{"formula": "(0001)-oriented Hf7B10N2 surface", "sg": "R-3m", "xc": "r²SCAN", "vacuum work function [eV]": 4.22}
{"formula": "(21-34)-oriented BiNaTeSe surface", "sg": "R3m", "xc": "r2SCAN+rVV10", "surface energy per unit area [J m-2]": 0.49}
{"formula": "Heusler VFe2Si", "xc": "r²SCAN", "bulk modulus K [GPa]": 208}
{"formula": "(-111)-oriented ZrBr2 surface", "sg": "P-1", "xc": "r2SCAN+rVV10", "surface energy per unit area [J m-2]": 0.28}
{"formula": "BiTlS2", "sg": "P6_3/mmc", "xc": "r²SCAN", "signed distance to the hull of all other phases (positive above) [meV atom⁻¹]": -18}
{"formula": "Pt2Pd9Ge2Te4", "sg": "Fmm2", "xc": "OFR2", "formation energy from the elements [eV atom⁻¹]": -0.17}
{"formula": "(041)-oriented ScGe2 surface", "sg": "Cmcm", "xc": "DFT-LDA", "vacuum work function [eV]": 4.66}
{"formula": "(21-30)-oriented hexagonal GaYO3 surface", "sg": "P6_3cm", "xc": "r²SCAN", "surface energy per unit area [J m-2]": 1.02}
{"formula": "(311)-oriented TiCd6O8 surface", "sg": "Fm-3m", "xc": "r²SCAN", "surface energy per unit area [J m-2]": 1.15}
{"formula": "TiGa2Ba4TeO12", "sg": "R-3m", "xc": "HSEsol", "V/N [Å³/atom]": 12.5}
{"formula": "GaEu3O", "sg": "I4/mcm", "xc": "r²SCAN", "signed distance to the hull of all other phases (positive above) [meV atom⁻¹]": -13}
{"formula": "(001)-oriented ZrSrSe3 surface", "sg": "Pnma", "xc": "r²SCAN", "surface energy per unit area [J m-2]": 0.43}
{"formula": "(100)-oriented Ga3NaO5 surface", "sg": "C2/m", "xc": "r²SCAN", "ionization potential (IP) [eV]": 5.47}
{"formula": "VTa5TlCs5F36", "sg": "P-1", "xc": "r²SCAN", "V/N [Å³/atom]": 17.7}
{"formula": "(11-20)-oriented Ru3Ti4 surface", "sg": "R-3", "xc": "r²SCAN", "vacuum work function [eV]": 3.73}
{"formula": "VAl2Li2O5", "sg": "C2/m", "xc": "r2SCAN+U", "G-modulus [GPa]": 113, "elastic modulus [GPa]": 276}
{"formula": "CrCsGeSeS3", "sg": "R-3", "xc": "HSE", "calculated bandgap [eV]": 2.39}
{"formula": "RbNaH6N8O24", "sg": "R3", "xc": "r2SCAN+D3", "formation energy from the elements [eV atom⁻¹]": -0.61}
{"formula": "BeNa2SiSe4", "sg": "I-4", "xc": "r²SCAN", "splitting between the lowest and next conduction bands at the conduction band minimum [eV]": 0.33, "minimum splitting between the top two valence bands near the VBM [eV]": 0.49, "m_h* along the lightest direction [m₀]": 0.41, "effective hole mass m_h* along the direction of largest mass [m₀]": 1.00, "energy separation between the VBM and the opposite-spin valence band edge [eV]": 0.00, "splitting between the top two valence bands at the VBM [eV]": 0.57}
{"formula": "Mg4Rh2CuAgSb4", "sg": "Pc", "xc": "r2SCAN+rVV10", "magnetic moment [Bohr magnetons per atom]": 0.00}
{"formula": "Na3SbO", "sg": "Cm", "xc": "HSE", "calculated minimum direct band gap [eV]": 1.35, "calculated band gap with SOC [eV]": 1.25}
{"formula": "GaZnBaO", "sg": "P4/nmm", "xc": "r²SCAN", "formation energy from the elements [eV atom⁻¹]": -1.41}
{"formula": "AlTeI", "sg": "Pnma", "xc": "r2SCAN+rVV10", "bulk modulus K [GPa]": 18}
{"formula": "Sc2Si2Te3Se2S", "sg": "P1", "xc": "the study of doping limits (r2SCAN+rVV10, against HSE06's band edges)", "p-type doping limit relative to the valence band maximum [eV]": 0.31, "n-type pinning energy below the CBM [eV]": -0.33}